Simulation summary

With r2SCAN with HSE06 band edges, we obtain for Sc5Si3 on Si(110), with segregated P (remark: this method failed its lab check) an n-type Schottky barrier height of 0.29 eV and a p-type Schottky barrier height of 0.83 eV.
With r2SCAN+rVV10 with HSE06 band edges, we obtain for KBr(001) with a Zr(0001) overlayer an n-type Schottky barrier height of 1.20 eV.